Simulation summary

Compound	Case	Theory	Remark	Ionisation energy [eV]
Hf4Se3S5	two-dimensional crystal, biaxial in-plane strain ε = -2.4%	PBEsol	-	5.60
GeSe	two-dimensional crystal, +2.25% uniaxial strain along the shortest lattice vector, other dimensions fixed	PBEsol	-	4.54
In3GaS4	sheet, -1% biaxial strain in its plane	HSE03	doubtful	6.89
SnSb2Te4	two-dimensional crystal, biaxial in-plane strain ε = +0.75%	revPBE+D3	-	4.72